Calculated properties

Within r2SCAN+rVV10, the reaction O-Cu(hfac)* + H2 → O-CuH* + Hhfac (co-reactant's ligand exchange; following O-H* + Cu(hfac)2 → O-Cu(hfac)* + Hhfac; the grafted Cu is bonded to one O of the surface) on α-cristobalite SiO$_{2}$(101) with 4.9 single Si-OH groups per nm² (1.63 nm² simulation cell) is found to have a zero-point correction to the activation barrier (from the adsorbed state) of 0.03 eV, a zero-point correction to the transition-state energy (relative to the separated reactants) of 0.10 eV, a zero-point correction to the adsorption energy before reaction of 0.06 eV and a zero-point correction to the reaction energy (from the separated reactants to the separated products) of 0.17 eV.

The ligand transfer F* + Al(CH3)2(OCH3) → OCH3* + AlF(CH3)2, which hands OCH3 to a top Zn atom (originally bonded to 4 F and 1 O) on fluorine-passivated wurtzite ZnO(10$\bar{1}$0) with 11.9 fluorine atoms per nm² (in-plane supercell area: 1.34 nm2) was studied in r2SCAN+rVV10 (remark: the surface is metastable, as it has a lower form), where its zero-point correction to the activation barrier (from the adsorbed state) equals -0.02 eV, its zero-point correction to the transition-state energy (relative to the separated reactants) equals -0.01 eV and its zero-point correction to the adsorption energy before reaction equals 0.01 eV.